Computed values

With PET-OMat-S (machine-learned potential), we obtain for Ag2SiTe3 (space group C2/c) (remark: without LO-TO splitting) a top zone-centre optical mode of 344 1/cm.